First-principles data

At the PBE level, the (11-20) surface of InScNBi (P3m1) (5.3 Å film) (remark: doubtful: the cells may differ in a second way, such as a distortion that only some of them made, so their differences needn't come from the stated change) shows a γ<sub>surf</sub> of -0.14 J/m2. At the revPBE level, the (001) facet of vanadium(IV) oxide(B) (C2/m) (18.5 Å film) (remark: doubtful: it includes the strain energy of another functional's geometry) shows a γ<sub>surf</sub> of 0.31 J/m2. At the PET-OMat-S (machine-learned potential) level, the (111) facet of antifluorite diberyllium boride (10.6 Å film) shows a γ<sub>surf</sub> of 1.47 J/m2. According to MACE-MPA-0 (machine-learned potential), the (110) facet of NiCuAl<sub>2</sub> (P4/mmm) (8.2 Å film) has a γ<sub>surf</sub> of 1.23 J/m2. According to EAM (force field), the (110) facet of B2 nickel monoaluminide (12.0 Å film) has a γ<sub>surf</sub> of 1.89 J/m2. At the rigid-ion Morse (force field) level, the (100) surface of theta-Al2O3 (C2/m) (5.7 Å film) shows a γ<sub>surf</sub> of 1.70 J/m2. When Al2O3 (phase not stated) is measured, the mean surface energy is 0.905 J/m² (face). According to MACE-MPA-0 (machine-learned potential), the (001) facet of ZrNb<sub>2</sub>CN<sub>2</sub> (I4/mmm) (13.3 Å film) has a γ<sub>surf</sub> of 0.84 J/m2. At the PW91 level, the (111) facet of cuprite red copper oxide (9.9 Å film) (remark: doubtful: it includes the strain energy of another functional's geometry) shows a γ<sub>surf</sub> of 0.77 J/m2. According to PET-OMat-S (machine-learned potential), the (001) facet of C49-titanium disilicide (5.3 Å film) has a γ<sub>surf</sub> of 1.72 J/m2. According to PET-MAD-S 1.6 (machine-learned potential), the (100) facet of ordered Mg<sub>0.5</sub>Cd<sub>0.5</sub>F<sub>2</sub> (Cmmm) (13.9 Å film) has a γ<sub>surf</sub> of 0.71 J/m2. According to r²SCAN, the (110) facet of zinc blende boron monophosphide (F-43m) (4.8 Å film) (remark: doubtful: it includes the strain energy of another functional's geometry) has a γ<sub>surf</sub> of 2.15 J/m2. At the PBEsol level, the (001) facet of Ta<sub>2</sub>NbGe<sub>3</sub>Si<sub>3</sub> (C2) (6.7 Å film) shows a γ<sub>surf</sub> of 2.32 J/m2. According to LAK, the (110) surface of rock-salt SrSe (Fm-3m) (11.0 Å film) (remark: doubtful: it includes the strain energy of another functional's geometry) has a γ<sub>surf</sub> of 0.84 J/m2. According to PBE+D3, the (110) facet of α-zinc(II) chloride (9.7 Å film) (remark: doubtful: it includes the strain energy of another functional's geometry) has a γ<sub>surf</sub> of 0.34 J/m2. At the PBEsol level, the (100) facet of VWN<sub>2</sub> (Imm2) (8.4 Å film) shows a γ<sub>surf</sub> of 2.92 J/m2. At the PBE level, the (100) facet of BaSrHfZrO<sub>6</sub> (I-4) (5.9 Å film) shows a γ<sub>surf</sub> of 0.91 J/m2. According to PBE, the (110) facet of LiNiAl<sub>2</sub> (Fm-3m) (6.2 Å film) has a γ<sub>surf</sub> of 1.23 J/m2. At the PBEsol level, the (11-20) facet of SrSi<sub>2</sub> (strontium disilicide) (R-3m) (7.8 Å film) shows a γ<sub>surf</sub> of 0.98 J/m2. According to LDA (VWN), the (11-20) surface of L11 NiCu (R-3m) (7.4 Å film) (remark: doubtful: it includes the strain energy of another functional's geometry) has a γ<sub>surf</sub> of 2.63 J/m2. According to PET-OMat-S (machine-learned potential), the (010) surface of orthorhombic NiGe (Pnma) (3.4 Å film) has a γ<sub>surf</sub> of 1.09 J/m2. At the PBE level, the (010) facet of TiHf<sub>2</sub>NbC<sub>4</sub> (C2/m) (7.9 Å film) (remark: doubtful: it includes the strain energy of another functional's geometry) shows a γ<sub>surf</sub> of 3.50 J/m2. At the PBE+D3(BJ) level, the (010) facet of nitrate of potash phase IV (Pnma) (10.6 Å film) (remark: doubtful: it includes the strain energy of another functional's geometry) shows a γ<sub>surf</sub> of 0.40 J/m2. According to PBEsol, the (010) facet of Ag<sub>2</sub>Cu<sub>3</sub>Al<sub>5</sub> (C2/m) (6.2 Å film) has a γ<sub>surf</sub> of 1.29 J/m2. According to PBE, the (11-20) facet of BaHgO<sub>2</sub> (R-3m) (8.4 Å film) has a γ<sub>surf</sub> of 0.35 J/m2. According to PET-OMat-S (machine-learned potential), the (11-20) facet of Ga<sub>2</sub>NP (P3m1) (7.0 Å film) has a γ<sub>surf</sub> of 0.33 J/m2. According to PBEsol, the (010) facet of ordered Sn<sub>0.5</sub>Ge<sub>0.25</sub>Si<sub>0.25</sub> (Cm) (8.3 Å film) has a γ<sub>surf</sub> of 0.65 J/m2. According to PET-MAD-S 1.6+D3(BJ) (machine-learned potential), the (100) surface of Y2Sc2InN5 (C2/m) (9.5 Å film) has a γ<sub>surf</sub> of 3.52 J/m2. According to r²SCAN, the (010) facet of Mg<sub>2</sub>Bi (Amm2) (3.5 Å film) (remark: doubtful: it includes the strain energy of another functional's geometry) has a γ<sub>surf</sub> of 0.36 J/m2. According to r²SCAN, the (010) facet of HfPtSi<sub>2</sub> (Pmn2<sub>1</sub>) (17.1 Å film) (remark: doubtful: it includes the strain energy of another functional's geometry) has a γ<sub>surf</sub> of 1.87 J/m2. According to MACE-MPA-0 (machine-learned potential), the (100) facet of Zr<sub>2</sub>Ti<sub>2</sub>NbN<sub>5</sub> (C2/m) (8.9 Å film) has a γ<sub>surf</sub> of 2.38 J/m2. According to PET-OMat-S (machine-learned potential), the (11-20) surface of Ge2STe (R3m) (8.0 Å film) has a γ<sub>surf</sub> of 0.14 J/m2. At the PBE level, the (110) facet of CdO (cadmium monoxide) (F-43m) (9.0 Å film) (remark: doubtful: it includes the strain energy of another functional's geometry) shows a γ<sub>surf</sub> of 0.71 J/m2. When CdO (Fm-3m) is measured, the mean surface energy is 0.5 J/m² (rough surface enthalpy from heat of dissolution of powder, heat of solution calorimetry).